Computed values

[MS1] rhombohedral CuNO3 [No. 167]: strong optical absorption onset E_onset at 10 μm⁻¹ = 0.805 eV, reflectance at 589 nm = 54.54 %, index of refraction at 589 nm = 1.295, optical constant k at λ = 589 nm = 2.476, index of refraction at 193 nm = 1.471, optical constant k at λ = 193 nm = 0.782